PBEsol+DMFT run on Co (0001) surface (P6/mmm, #191), 10.4 Å thick film finished: largest long-lived d-shell local moment in the paramagnetic state = 1.521 Bohr magnetons, largest instantaneous d-shell moment m_inst = 1.854 Bohr magnetons, quasiparticle mass enhancement factor m*/m_b = 2.726
HSE run on AgInSe2 (11-20) surface (R-3m, #166), 9.9 Å thick film (remark: doubtful: it includes the strain energy of another functional's geometry) finished: surface energy γ = 0.44 J m-2
WC run on LaCo2AsN (100) surface (Cmcm, #63), 7.5 Å thick film finished: D(E) averaged from about 0.2 eV below to about 0.2 eV above E_F = 0.855 states/eV per atom, spin polarization P close to the Fermi level = -5.60 %, highest spin magnetic moment among all atomic sites = 0.796 Bohr magnetons
GAM run on La2AuAl6Ge4 (R-3m), (10-11) surface, 7.3 Å film finished: WF = 3.35 eV
r²SCAN run on Pb2Sn8Se5Te5 (P1, #1), As_Te defect (site 2 of 5), substituted fraction x = 1/10 finished: calculated E_LUMO − E_HOMO = 0.000 eV
GGA-PBEsol run on ScInAl2N4 (010) surface (C2/m, #12), 4.6 Å thick film finished: surface energy γ = 2.64 J m-2
HSE run on CaYRhPd (F-43m, #216) finished: D(E) averaged from about 0.4 eV below to about 0.4 eV above E_F = 0.357 states/eV per atom
LDA run on FeCoNi4S8 (I-4m2) finished: D(E) averaged from about 0.4 eV below to about 0.4 eV above E_F = 0.548 states/eV per atom
PET-OMAD-S (machine-learned potential) run on NbMo2ReTe8 (Pmm2, #25), Bi_Te defect (site 4 of 4), substituted fraction x = 1/32 (remark: doubtful: it includes the strain energy of another functional's geometry) finished: substitution energy = 0.98 eV
PBEsol+D3(BJ) run on BeZnTe2 (Cm), (010) surface, 6.2 Å film finished: calculated E_gap = 1.82 eV
HSE run on TiWRh3Co3 (P-4m2), neutral Co vacancy (next to 4 Co, 4 Rh and 4 W), 32-atom cell, from the pure elements (remark: doubtful: it includes the strain energy of another functional's geometry) finished: defect formation energy = 1.94 eV
r²SCAN run on SrCrF4 (I4/mcm, #140), Cr_Sr⁰ defect, 24-atom supercell, elemental reference states finished: defect formation energy = 5.76 eV
HSEsol run on BaLa2Se3 (P-3m1, #164), V_Se⁰ defect (next to 3 Ba and 3 La), 24-site supercell finished: D(E) averaged from about 0.4 eV below to about 0.4 eV above E_F = 0.387 states/eV per atom
r²SCAN run on GeSiN2O (Pmm2, #25), V_O⁰ defect (next to 2 Si), 40-atom supercell, elemental reference states finished: defect formation energy = 5.68 eV
HSE run on Sr3CaHf4O12 (Pm), Ti substituting for Hf (site 2 of 2), 1 in 8 (remark: doubtful: it includes the strain energy of another functional's geometry) finished: substitution energy = 1.20 eV
PET-OMat-S (machine-learned potential) run on Mg4SnTeSe4 (Cm) finished: bulk elastic modulus = 31 GPa
vdW-DF3-opt2 run on Cu2CdGeSe2Te2 (Fmm2, #42) finished: D(E) averaged from about 0.4 eV below to about 0.4 eV above E_F = 0.160 states/eV per atom
BEEF-vdW run on ScNiSn (10-10) surface (P-62m, #189), 18.5 Å thick film (remark: doubtful: it includes the strain energy of another functional's geometry) finished: surface energy γ = 1.42 J m-2
BEEF-vdW run on Au2AgZn, thin (110)-oriented layer, ca. 10 Å thick, outermost silver exchanged for indium (remark: doubtful) finished: D(E) averaged from about 0.2 eV below to about 0.2 eV above E_F = 0.325 states/eV per atom
r²SCAN run on HfTi4C2N3 (I4mm, #107) finished: heat of formation = -1.59 eV atom⁻¹
r²SCAN run on Pd2Si (P31m, #157), Au_Pd defect (4-fold site), substituted fraction x = 1/18 finished: substitution energy = 1.17 eV
GGA-PBEsol run on Hf3TaFe4 (P4/mmm, #123), V_Hf⁰ defect (site 2 of 2), 32-site supercell (remark: doubtful: the cells may be in different spin or electronic states, so their differences needn't come from the stated change) finished: spin polarization P close to the Fermi level = 4.73 %, total spin magnetic moment of the cell = 0.321 Bohr magnetons
GGA-PBEsol run on ScHfCoZn (110) surface (P4mm, #99), 9.0 Å thick film finished: D(E) averaged from about 0.2 eV below to about 0.2 eV above E_F = 0.832 states/eV per atom, highest spin magnetic moment among all atomic sites = 0.000 Bohr magnetons
r²SCAN run on L12 Ag3In, Ta_Ag defect, substituted fraction x = 1/24 (remark: doubtful) finished: substitution energy = 1.45 eV
r²SCAN run on Fe5Ga (Cmmm) finished: magnetic moment per atom = 2.18 Bohr magnetons per atom
AM05 run on MgLa2Co2 (010) surface (Immm, #71), 8.6 Å thick film (remark: doubtful: it includes the strain energy of another functional's geometry) finished: surface energy γ = 1.17 J m-2
PET-MAD-S 1.6 (machine-learned potential) run on Pd2Pb (Pnma, #62) finished: average volume per atom = 18.1 Å³ per atom
vdW-DF-cx+U run on AmO2 (Fm-3m), P substituting for O, 1 in 16 (remark: doubtful) finished: D(E) averaged from about 0.4 eV below to about 0.4 eV above E_F = 0.662 states/eV per atom, spin polarization P close to the Fermi level = 48.74 %
LDA run on CuPt-ordered Ga2PAs (11-20) surface (R3m, #160), 3.9 Å thick film finished: calculated minimum direct band gap = 1.844 eV; vs expt.: GaP0.5As0.5 (alloy, F-43m): smallest direct gap 2.04 eV (polycrystal, 1e+17 carriers per cm³, 300 K, electroreflectance)
r2SCAN-L run on Ba2AlNbO6 (P4/mmm) finished: calculated widest gap in the density of states around E_F = 0.452 eV, calculated E_LUMO − E_HOMO = 0.452 eV
r²SCAN run on La2PdZn (100) surface (P2_1/m, #11), 11.1 Å thick film finished: average nearest-neighbor distance ⟨d_NN⟩ = 2.875 Å, extent of the slab's atomic coordinates along the surface normal = 8.565 Å, separation of the closest pair of atoms = 2.791 Å
HISS run on KScTl2I6 (R3, #146) finished: calculated widest gap in the density of states around E_F = 3.757 eV, calculated E_LUMO − E_HOMO = 3.757 eV